First-principles data

1.5% biaxially compressed SiO2/Si(001), Si atom (bonded to 4 O at 1.60 to 1.62 Å; bonded to the added O; 0.3 Å into the Si from the interface) at interstitial O (charge 0; 0.1 Å into the Si from the interface) in a stack by r²SCAN ΔSCF on HSE06 geometries (remark: atoms' shifts narrowly missed their lab check; one small model of the interface; the frozen core made Si's shifts 12% too large in test molecules) -> Si 2p binding energy shift with respect to the average in the interior of defect-free silicon 3.27 eV
SiO2/4H-SiC(11-20) stack, Si atom (bonded to 3 O at 1.61 to 1.72 Å and 1 C at 1.79 Å; 3.0 Å from the defect's centre; 0.4 Å into the amorphous SiO2 from the interface) at Si on C's site (charge +2; 2.6 Å into the 4H-SiC from the interface) in a stack by HSE06 ΔSCF (remark: atoms' shifts narrowly missed their lab check; one small model of the interface; includes a wider rearrangement of the stack; atoms move off their sites; the frozen core made Si's shifts 12% too large in test molecules; not converged with the cell's size) -> defect-induced shift in the Si 2p binding energy of the same atom 3.41 eV